Crystal  Symmetry  System  Theory  Remark  Normal Hall coefficient at 295 K (low field along a, negative for n-type conduction) [×10⁻¹⁰ m³/C]  low-field ordinary RH (295 K, H ∥ c) [×10⁻¹⁰ m³/C]  295 K ordinary Hall coeff. (low field, avg. over directions, − for electrons, + for holes) [×10⁻¹⁰ m³/C]
La2Ni2I  P-6m2  r2SCAN-relaxed structure  PBEsol + Boltzmann transport with a constant mean free path  the same calculation in r2SCAN missed its lab check; without dispersion, so weakly bound layers or chains may lie too far apart; the mean Hall coefficient's sign depends on the scattering that is assumed; so anisotropic that a polycrystal's value can lie far from the mean  -2.83  7.70  0.684